DFT results

V2RhGa [I4/mmm] by r²SCAN → normalized volume derivative of the magnetic moment, (V/M)(dM/dV) 4.07, K 201 GPa